- chlorinated monoclinic HfO2(-111), with 2.3 terminal Cl and 6.9 bridging Cl per nm², recoil ejection of O from the surface, kick 50° from the outward normal at a random open azimuth to the O atom, which has 3 O-Hf bonds to the surface and lies 2.20 Å below the highest atom, 1.31 nm² cell at 0 K, one trajectory after a recoil of 14.02 eV: r2SCAN molecular dynamics (remark: may be off, as the trajectory didn't conserve energy well) greatest force pulling the O back 5.74 eV/Å, rise of the O at the greatest force 1.09 Å, angle of its flight from the normal (as the O comes clear) 60 degrees, kinetic energy of its lateral motion (as the O comes clear) 1.47 eV, kinetic energy of the slab (as the O comes clear) 1.62 eV, largest displacement in the slab (as the O comes clear) 0.90 Å